Calculated properties

electron-impact ion-pair formation from gas-phase ZrCl<sub>3</sub>(NH<sub>2</sub>) yielding ZrCl<sub>3</sub>⁺ and NH<sub>2</sub>⁻ by CCSD(T)//ωB97X-D3(BJ) (remark: not checked against measurements) → thermochemical threshold energy at 0 K 11.43 eV
gas-phase ion-pair formation e⁻ + AlCl2(NMe3) → AlCl(NMe3)⁺ + Cl⁻ + e⁻ by r2SCAN-D4//ωB97X-D3(BJ) (remark: not checked against measurements) → thermochemical threshold energy at 0 K 7.12 eV
F⁻ + LaF⁺ ion-pair channel of gas-phase LaF<sub>2</sub> under electron impact by PBE0-D3(BJ)//ωB97X-D3(BJ) (remark: not checked against measurements) → thermochemical threshold energy at 0 K 8.86 eV
gas-phase dissociative electron attachment e⁻ + GeH3(OSiMe3) → GeH2(OSiMe3)⁻ + H by r2SCAN-D4//ωB97X-D3(BJ) (remark: not checked against measurements) → thermochemical threshold energy at 0 K 1.50 eV
dissociative electron attachment to gas-phase AsO(OH) yielding O⁻ and As(OH) by ωB97M-V//ωB97X-D3(BJ) (remark: not checked against measurements) → thermochemical threshold energy at 0 K 4.09 eV
electron-induced loss of a singly charged fluorine cation from gas-phase ZrF<sub>2</sub>(NH<sub>2</sub>) leaving neutral ZrF(NH<sub>2</sub>) and 2 free electrons by PBE0-D3(BJ)//ωB97X-D3(BJ) (remark: not checked against measurements; a ground state's spin is unsure) → thermochemical threshold energy at 0 K 24.30 eV
gas-phase dissociative electron attachment e⁻ + YMeCl2 → YCl2⁻ + CH3 by r2SCAN-D4//ωB97X-D3(BJ) (remark: not checked against measurements) → thermochemical threshold energy at 0 K 1.53 eV
gas-phase dissociative ionization e⁻ + EtCOMe → CH3CH2C(O)CH2 + H⁺ + 2 e⁻, parent molecule: 2-butanone by r2SCAN-D4//ωB97X-D3(BJ) → thermochemical threshold energy at 0 K 17.46 eV